[r²SCAN] amorphous InGaZnO4 of low density (5.53 g/cm³), O atom (of a hydroxyl; neighbours In at 2.09 Å (which has 5 O), In at 2.14 Å (6 O), In at 2.52 Å (7 O); H at 0.996 Å; 1.0 Å from the defect) at interstitial H (charge +1; as a hydroxyl; nearest metals Zn at 2.5 Å, In at 2.6 Å, In at 2.6 Å, In at 2.7 Å and Ga at 2.9 Å) (remark: not checked against measurements; a learned potential made the glass; without the cell's charged background, about 0.2 eV higher per unit of positive charge; with the core hole its sign may differ): initial-state O 1s binding-energy shift (relative to its element's mean in the defect-free film) = 0.56 eV, initial-state O 1s binding-energy shift (relative to the same atom without the defect) = 1.21 eV